DFT results

amorphous InGaZnO4, O atom (bonded to 2 In, 1 Ga and 1 Zn; 2.97 Å from the defect) at an O vacancy holding two H (charge 0; as one H on metal and a hydroxyl; the missing O was bonded to 3 In; nearest metals In at 2.0 Å, In at 2.1 Å, In at 2.3 Å, Zn at 3.0 Å and Zn at 3.2 Å) | DFT (r2SCAN) (remark: such values missed their lab check; a learned potential made the glass; it may ionize in a larger cell; includes a lasting rearrangement of the glass) | quadrupole coupling C_Q of ¹⁷O: -1.78 MHz | field-gradient asymmetry η: 0.21
conversion of RhCl(CO)<sub>2</sub>* + SiCl<sub>3</sub>* to Rh(CO)<sub>2</sub>* + SiCl<sub>4</sub>* on the Si-terminated (011) slab of RhSi in the MnP structure (unit cell with b < a < c) | r2SCAN+rVV10//rev-vdW-DF2 (remark: this method puts whole depositions too far uphill) | reaction energy (each species adsorbed separately): 0.77 eV
cubic Ir (#225), La_Ir at the (111) CTB | DFT (r2SCAN) | Bader charge of La (on the site nearest the fault plane): 1.27 e | distance from La to its nearest atom (on the site nearest the fault plane): 2.809 Å | Bader charge of La (far from the fault): 1.27 e | distance from La to its nearest atom (far from the fault): 2.797 Å | relaxation volume (far from the fault): 12.6 Å³
SiO2 on Si3N4, Si atom (bonded to 1 H at 1.46 Å and 3 N at 1.72 to 1.75 Å; 6.8 Å into the amorphous Si3N4 from the interface) in a stack | r2SCAN ΔSCF on HSE06 geometries (remark: atoms' shifts narrowly missed their lab check; one small model of the interface; the frozen core made Si's shifts 12% too large in test molecules) | core-level Si 2p binding-energy shift (relative to the mean line inside the amorphous Si3N4): -0.54 eV
hexagonal Cu<sub>2</sub>LaMg (#194), r2SCAN lattice parameters and atomic positions | r2SCAN with spin–orbit coupling | mean Fermi velocity: 4.96 ×10⁵ m/s
zinc blende SeZn, silicon atom occupying a selenium lattice site (Si<sub>Se</sub>) | r2SCAN with HSE06 band edges + a polaron self-interaction correction (remark: may be too deep; the host's gap may be too narrow) | transition level above valence band (-1/-2): 1.94 eV | transition level below conduction band (-1/-2): 0.48 eV
alpha-quartz O<sub>2</sub>Si (#154), carbon atom occupying a silicon lattice site (C<sub>Si</sub>), charge +1, spin 1/2, about C1 symmetry, nucleus: Si with 4 O at 1.61 to 1.62 Å, 3.49 Å from the atom with the most spin | DD-PBE0 on HSE06 geometries | net spin on the atom (in its Voronoi cell): 0.000 electrons
P63mc 4H-SiC with 2.08% Sn occupancy of the C sublattice (1.0×10²¹ cm⁻³), periodic neutral impurity centers of 3m symmetry, hexagonal site with a first shell of 4 Si, pristine r2SCAN lattice vectors, non-SOC calculation | HSE06 on r2SCAN geometries (remark: not checked against measurements; another form is close in energy, and other methods may prefer it; the valence band edge is ill-defined) | calculated mean energy of the Sn p level in the gap (above the valence band edge): 0.66 eV | calculated bottom of the Sn p level in the gap (above the valence band edge): 0.52 eV | calculated top of the Sn p level in the gap (above the valence band edge): 0.81 eV | filling of the Sn p level in the gap: 100 % | share on Sn of the Sn p level in the gap: 33 %
formation of [CrOF<sub>5</sub>]⁻ and H<sub>2</sub>O from [CrOF<sub>4</sub>(OH)]⁻ and HF in aqueous media | r2SCAN-D4/SMD//B3LYP-D4 with no outer waters (remark: not checked against measurements, and ωB97M-V/SMD's mean absolute error on binding constants is 8.1 log units) | log10 of the equilibrium constant at 25 °C: -0.8
CH<sub>3</sub>CH(CH<sub>3</sub>)CH<sub>2</sub>CH(CH<sub>3</sub>)CH<sub>3</sub>(a) → CH<sub>3</sub>CH(CH<sub>3</sub>)CH<sub>2</sub>C(CH<sub>3</sub>)CH<sub>3</sub>(a) + H(a) on the Ru(10-11) facet | harmonic transition-state theory on RPBE//rev-vdW-DF2 (remark: the reactant is unbound in this method, so this means little) | log10 of the forward rate constant in s⁻¹ (200 °C): 2.8 | log10 of the forward rate constant in s⁻¹ (300 °C): 4.6 | log10 of the forward rate constant in s⁻¹ (400 °C): 5.8
amorphous Al2O3 with 7.2 OH per nm², reaction MoCl5 → MoCl4* + Cl* at a full inhibitor layer of hexanethiol (bound by HexSH + OH* → C6H13S* + H2O; 4.5 per nm²), 1.11 nm² cell | r2SCAN+rVV10 (remark: a surface atom is drawn up, over an unknown barrier; an unconfirmed saddle; one patch of a glass that a learned potential made; the slab has a lower form) | Bader charge of the reacting Al atom at the transition state: 2.52 e | Bader charge of the reacting O atom at the transition state: -1.50 e | Bader charge of the reacting Mo atom at the transition state: 2.13 e | Bader charge of the reacting Cl atom at the transition state: -0.78 e
SiHMe3 adsorbed on a free monolayer of WSe2, coverage 0.66 per nm², intact | HSE06-D3//r2SCAN+rVV10 (remark: not checked against measurements) | adsorption energy (negative if bound): -0.57 eV
m-HfO<sub>2</sub>, cadmium atom occupying a hafnium lattice site (Cd<sub>Hf</sub>), total spin moment of 0 μB in the 0 charge state and 1 μB in the -1 charge state | DD-r2SCAN (remark: a lower electronic state was found; one charge is never the lowest (negative U); such values missed their lab check) | relaxation energy (charge 0, from the geometry of charge -1): 2.44 eV
clean W(110), reaction Mo(NtBu)2(NMe2)2 → Mo(NtBu)2(NMe2)* + NMe2* (Mo(NtBu)2(NMe2)2 = bis(tert-butylimido)bis(dimethylamido)molybdenum) at a full inhibitor layer of acetylacetone (enol) (bound by Hacac → C5H7O2* + ½ H2; 2.7 per nm²), less one molecule per cell,, in-plane cell area 1.48 nm², pressure of the gas 10 Pa | transition-state theory on optB88-vdW//r2SCAN+rVV10 (remark: not checked against measurements; a product has no bond to the surface, and might desorb; its electronic state is in doubt; the product can fall back, so it assumes a further step that takes 1 s; with estimated vibrations) | log10 of the net rate per site in s⁻¹, ignoring competing reactions (150 °C): -13.2 | log10 of the net rate per site in s⁻¹, ignoring competing reactions (250 °C): -14.4 | log10 of the net rate per site in s⁻¹, ignoring competing reactions (350 °C): -15.3
a single O adatom on Cu(100) | transition-state theory on PBEsol with r2SCAN+rVV10's prefactor (remark: the same calculation in r2SCAN+rVV10 missed its lab check on barriers) | rate per path of hopping in the easiest direction (25 °C): 0.040 s⁻¹ | rate per path of hopping in the easiest direction (100 °C): 28 s⁻¹ | rate per path of hopping in the easiest direction (250 °C): 48000 s⁻¹ | rate per path of hopping in the easiest direction (400 °C): 3e+06 s⁻¹
amorphous Si3N4 with 4.3 NH2 and 4.3 NH per nm², reaction N-H* + HfCp2Cl2 → N-Hf(C5H5)2Cl* + HCl (HfCp2Cl2 = dichlorobis(cyclopentadienyl)hafnium), 1.16 nm² cell, gas at 10 Pa | transition-state theory on HSE06-D3(BJ)//r2SCAN+rVV10 (remark: r2SCAN+rVV10 missed its lab check on sticking probabilities; its edge-sharing tetrahedra may be unusually reactive; one patch of a glass that a learned potential made; the adsorbed and transition states count from slightly different forms of the surface; the slab has a lower form) | Arrhenius activation energy of the reaction from the adsorbed state (250 °C): 0.84 eV | log10 of the rate constant of the reaction from the adsorbed state in s⁻¹ (250 °C): 3.4
clean, distorted cubic TaN(100) surface, P atom (bonded to 3 H, and to Ta of the surface) of intact adsorbed PH3, surface concentration Γ = 0.65 nm⁻² | RPBE ΔSCF on r2SCAN+rVV10 geometries (remark: not checked against measurements; the thin slab distorts; the surface is metastable, as it has a lower form; the slab is probably too thin, so it may be 0.4 eV off) | core-level P 2p3/2 binding-energy shift (relative to P bonded to 3 H in gaseous PH3, after adding the adsorbate-free surface's work function): -2.13 eV
the gas-phase reaction Al(NEtMe)3 + H2S → Al(NEtMe)2(SH) + HNEtMe | ωB97M-V//PBE0-D3(BJ) (remark: not checked against measurements; the reactants first form a complex; the barrier from the reactants' complex may be much higher) | activation enthalpy at 298 K (one step, from separated reactants): -12.8 kJ/mol | Gibbs energy of activation at 298 K and 1 bar (one step, from separated reactants): 34 kJ/mol | Gibbs energy of activation at 500 K and 1 bar (one step, from separated reactants): 68 kJ/mol | Gibbs energy of activation at 700 K and 1 bar (one step, from separated reactants): 101 kJ/mol
Si-terminated PtSi(011) surface with one Si atom at 3.1 Å depth replaced by In, axes chosen so that b < a < c | BEEF-vdW on rescaled rev-vdW-DF2 geometries (remark: the same calculation in rev-vdW-DF2 missed its lab check on pure metals) | substitution energy (In taken from gaseous InH3 minus 3/2 H2, Si returned to solid Si): -1.39 eV | segregation energy (from the like site 5.1 Å deep, negative if this site is favored): -0.05 eV
hydrogen-passivated silicon (111) surface outside the reaction site, reaction I* + H* → HI(g) (recombinative desorption) at two neighbouring top atoms (Si-I and Si-H), surface cell area 1.15 nm² | HSE06-D3(BJ)//r2SCAN+rVV10 (remark: r2SCAN+rVV10 missed its lab check on barriers; no saddle was found) | activation barrier: 3.43 eV
combined attack of HF(aq) and H<sub>3</sub>O⁺(aq) that cleaves the Si–N bond in silicon nitride modeled as the cluster Si(NHSiH<sub>3</sub>)(NH<sub>2</sub>)<sub>2</sub>-NHSiH<sub>3</sub>, microsolvated by 3 additional H2O, c(preassociated etchant) = 1 mol/L, competing associative path, not the lowest path found | PBE0-D3(BJ)/SMD//B3LYP-D4 (remark: this method missed its lab check; ωB97M-V's Si-N barriers are far below those from measured etch rates) | Gibbs energy barrier at 25 °C (largest rise from the reactants or any minimum reached first): 50.7 kJ/mol
grain boundary diffusion of Cu along the Σ5 (310)[001] symmetric tilt grain boundary in fcc Au | DFT (r2SCAN) (remark: this method missed its lab check) | activation energy including any defect formation (along [001]): 0.66 eV
amorphous In-Ga-Zn oxide (In:Ga:Zn = 10:1:1), In atom (neighbours O at 2.07, 2.09, 2.21 and 2.37 Å; H at 1.78 Å; nearest metal Zn at 3.15 Å; 1.78 Å from the defect) at an O vacancy holding two H (charge 0; as two H on metals; the missing O was bonded to 3 In and 1 Zn; nearest metals In at 2.1 Å, In at 2.2 Å, Zn at 2.3 Å, In at 3.1 Å and In at 3.2 Å) | DFT (r2SCAN) (remark: such values missed their lab check, which had only other elements; a learned potential made the glass) | quadrupole coupling C_Q of ¹¹⁵In: 239 MHz | field-gradient asymmetry η: 0.33
O_N at the 180° (21-30) domain wall in wurtzite AlN, IDB* wall with kinks 2½ cells apart that move as it steps, under +2% biaxial strain transverse to the polar axis, one defect of charge +1 per 82 Å² of wall | LDA on r2SCAN+rVV10 geometries (remark: not checked against measurements) | barrier for the same area of wall without the defect: 0.779 eV